| crystal | space group | system | functional | remark | result |
|---|---|---|---|---|---|
| SrAl<sub>2</sub>Sb<sub>2</sub> | R-3m | - | DFT (PBEsol) | - | heat of formation -0.42 eV per atom |
| Zr<sub>3</sub>Co<sub>6</sub>Al<sub>2</sub>In | Immm | - | DFT (PBEsol) | - | bulk modulus 175 GPa |
| Heusler FeCo2Ge | Fm-3m | - | PBEsol+SOC | - | average DOS within approximately ±0.2 eV of the Fermi level 1.083 states/eV per atom; highest spin magnetic moment among all atomic sites 2.799 μ_B; largest orbital moment magnitude on any atom 0.073 μ_B |
| Mg6CdO7 | R-3m | - | DFT (r2SCAN) | - | CBM effective mass 0.66 m₀ |
| CsKLiP | R3m | - | r²SCAN+rVV10 | doubtful: it relaxed to a cell whose proportions differ from the given one's by over 8% | calculated E<sub>g</sub>^dir 0.375 eV |
| InGa<sub>5</sub>As<sub>3</sub>Sb<sub>3</sub> | P3m1 | - | DFT (LDA) | doubtful: it includes the strain energy of another functional's geometry | heat of formation -0.17 eV per atom |
| ZnSi | R-3m | - | vdW-DF-cx | - | calculated E<sub>gap</sub> 0.00 eV |
| ordered Mg<sub>0.8</sub>Zn<sub>0.2</sub>O | R-3m | - | MS0 | - | hole effective mass (harmonic mean over directions) 1.248 m₀ |
| RbNaI<sub>2</sub>O<sub>6</sub> | Pm | - | DFT (LDA) | - | heat of formation -0.91 eV per atom |
| aluminium vanadate | P2/c | - | hybrid DFT (HSE06) | - | calculated density 4.346 g cm⁻³; average nearest-neighbor distance 1.791 Å; a-axis lattice constant 4.342 Å; cell length b 5.344 Å; cell length c 4.674 Å; lattice parameter β (conventional cell) 90.06 deg |
| Mg2Zn3Se5 | R3m | - | DFT (PBEsol) | doubtful | lattice thermal conductivity in the c direction at 300 K 7.968 W/(m·K) |
| Y<sub>2</sub>CuAgSn | Pm | - | SevenNet-0 (machine-learned potential) | - | atomic volume 22.7 Å3/atom |
| ordered Sc<sub>2</sub>Se<sub>2.5</sub>S<sub>0.5</sub> | Pm | - | DFT (r2SCAN) | - | total (electronic + ionic) dielectric constant 17.0 |
| Sr<sub>2</sub>TiRuO<sub>6</sub> | I4/m | under an applied pressure of 10 GPa | DFT (r2SCAN) | - | lowest optical phonon frequency at Γ (imaginary shown as negative) 45.43 cm-1 |
| YHf<sub>2</sub>N<sub>3</sub> | I4/mmm | - | PET-MAD-S 1.6 (machine-learned potential) | - | lowest optical phonon frequency at Γ (imaginary shown as negative) 120.5 cm-1 |
| Ga<sub>4</sub>BP<sub>4</sub>Sb | R3m | under an applied pressure of 3 GPa | r²SCAN+SOC | - | calculated E<sub>gap</sub> 0.00 eV |